mBJ run on cubic ScNiP (F-43m) finished: electron effective mass m* = 1.20 m_0